Simulation summary

G₀W₀@r²SCAN predicts that cubic Y3InO6 in Ia-3 (gap: G0W0) has a computed E_g^dir (G0W0, no excitonic effects) of 4.61 eV.
G₀W₀@r²SCAN gives ferroelectric orthorhombic HfO2 a computed E_g^dir (G0W0, no excitonic effects) of 6.79 eV.
G₀W₀@r²SCAN predicts that orthorhombic ZrO2 in Pca2_1 has a computed E_g^dir (G0W0, no excitonic effects) of 5.97 eV.
G₀W₀@r²SCAN gives orthorhombic CsZnI3 in Cmc2_1 (gap: G0W0) a computed E_g^dir (G0W0, no excitonic effects) of 5.11 eV.
G₀W₀@r²SCAN predicts that monoclinic Sr2Si5N8 in Cc has a computed E_g^dir (G0W0, no excitonic effects) of 5.47 eV.
G₀W₀@r²SCAN predicts that triclinic HfZr3O8 in P1 has a computed E_g^dir (G0W0, no excitonic effects) of 6.11 eV.
G₀W₀@r²SCAN predicts that rock-salt SrTe has a computed E_g^dir (G0W0, no excitonic effects) of 4.11 eV.
G₀W₀@r²SCAN gives Al2MoO6 in P42/mnm (gap: G0W0) a computed E_g^dir (G0W0, no excitonic effects) of 2.49 eV.
G₀W₀@r²SCAN predicts that monoclinic YSc3O6 in P2_1/m has a computed E_g^dir (G0W0, no excitonic effects) of 4.90 eV.
G₀W₀@r²SCAN gives rhombohedral Na2TiTeO6 in R3 a computed E_g^dir (G0W0, no excitonic effects) of 5.45 eV.